DFT results

[MACE-MPA-0 (machine-learned potential)] PdNiSi2 (Pmn21), +0.5% uniaxial strain along [001]: strain energy E_s = 0.150 meV per atom, applied uniaxial stress (σ > 0 for tension) = 0.711 GPa
[MACE-MPA-0 (machine-learned potential)] MnFeNi₆ (P4/mmm), +3.6% [001] uniaxial strain, lateral dimensions fixed: strain energy E_s = 12.48 meV per atom, applied uniaxial stress (σ > 0 for tension) = 9.722 GPa
[MACE-MPA-0 (machine-learned potential)] B2 rubidium chloride, under biaxial strain of +2.4% in the (110) plane, other dimensions fixed: strain energy E_s = 3.726 meV per atom, avg. in-plane stress (+ = tension) = 0.751 GPa
[PET-OMAD-S (machine-learned potential)] Na₄AsBr (I4/mmm), -2% equibiaxial strain in (001): strain energy E_s = 3.178 meV per atom, avg. in-plane stress (+ = tension) = -0.930 GPa
[rigid-ion Morse (force field)] tetragonal germanium(IV) oxide, under +1.5% shear between [110] and [001]: strain energy E_s = 1.116 meV per atom, τ = 2.536 GPa
[LDA] 1T-hafnium(IV) sulfide (P-3m1), -2.4% equibiaxial strain in (0001): strain energy E_s = 14.46 meV per atom, avg. in-plane stress (+ = tension) = -4.696 GPa
[PBEsol] GePb₅C₅Sn (Cm), under biaxial strain of +3% in the (001) plane, other dimensions fixed: strain energy E_s = 20.64 meV per atom, avg. in-plane stress (+ = tension) = 5.314 GPa
[MACE-MPA-0 (machine-learned potential)] InGaO₃ (R-3), -0.8% equibiaxial strain in (0001): strain energy E_s = 1.622 meV per atom, avg. in-plane stress (+ = tension) = -2.836 GPa
[PET-MAD-S 1.6 (machine-learned potential)] GeIn2Te4, sheet, +1.5% biaxial strain in its plane: strain energy E_s = 3.696 meV per atom, average in-plane stress (tensile positive) = 1.716 N/m
[PET-OMat-S (machine-learned potential)] K₄Na₄SiGe₃As₈ (C2), under biaxial strain of -3.6% in the (001) plane, other dimensions fixed: strain energy E_s = 12.52 meV per atom, avg. in-plane stress (+ = tension) = -2.104 GPa
[PBEsol] orthorhombic perovskite potassium metaniobate, under +0.75% shear between [100] and [010]: strain energy E_s = 0.206 meV per atom, τ = 0.683 GPa
[PBEsol] Ti6AlSiC4 (P-6m2), -2.25% biaxial strain in the (0001) plane (remark: doubtful): strain energy E_s = 16.82 meV per atom
[SevenNet-0 (machine-learned potential)] Pt₈GeSi₇ (Pm), +1.5% equibiaxial strain in (100): strain energy E_s = 2.596 meV per atom, avg. in-plane stress (+ = tension) = 1.769 GPa
[PBEsol] Sb₄Se₂STe₃ (Cm), +3% equibiaxial strain in (010): strain energy E_s = 7.500 meV per atom, avg. in-plane stress (+ = tension) = 1.332 GPa
[SevenNet-l3i5 (machine-learned potential)] Sr₂AsF (P4/mmm), -1% equibiaxial strain in (001): strain energy E_s = 1.785 meV per atom, avg. in-plane stress (+ = tension) = -1.097 GPa
[MACE-MPA-0 (machine-learned potential)] RhCo₃ (Pmm2), +3% [001] uniaxial strain, lateral dimensions fixed: strain energy E_s = 10.14 meV per atom, applied uniaxial stress (σ > 0 for tension) = 8.667 GPa